First-principles data

compound; symmetry; system; theory; remark; result
Ba2Mg6GaSi2; Cm; -; BLYP; -; density of states within about 0.4 eV of the Fermi level 0.431 states/eV per atom
Na2Zn2GeSn; P-6m2; at the lattice parameters of Sr2Zn2GeSn; HSE06 hybrid DFT; -; computed band gap 0.0 eV
PtAuPb2; P-3m1; -; DFT (PBEsol); without LO-TO splitting; highest zone-center phonon 168 cm-1
MgZnO2; Pm; -; DFT-LDA; -; energy relative to the Pna21 structure 0.73 meV/atom
K2GeBr6; I4/m; -; r2SCAN meta-GGA; -; formation energy -1.3 eV/atom
Cu4Ag3Sn3; P3m1; -4.5% biaxial strain in the (0001) plane, other dimensions held; SevenNet-l3i5 (machine-learned potential); -; "energy relative to the unstrained cell 46.34 meV/atom; mean in-plane stress, positive in tension -9.593 GPa"
FeCoF6; R-3; -; HSE06 hybrid DFT; -; computed band gap 3.9 eV
Ga6AsSb5; Pmm2; -; DFT (PBEsol); -; volume 28 Å³/atom